DFT results

Within transition-state theory on HSE06-D3(BJ)//r2SCAN+rVV10, tetrakis(dimethylamido)hafnium adsorbed on a full inhibitor layer of dichlorodimethylsilane (bound by SiMe2Cl2 + H* → SiC2H6Cl* + HCl; 2.8 per nm²) on amorphous SiO$_{2}$ surface bearing 4.1 OH groups per nm² (surface cell area 1.45 nm², p = 10 Pa) (remark: not checked against measurements; one patch of a glass that a learned potential made; the slab has a lower form; with estimated vibrations) is found to have a log10 of the fractional coverage of physisorbed or chemisorbed intact molecules in equilibrium with the gas at 250 °C, not counting reactions of -8.9.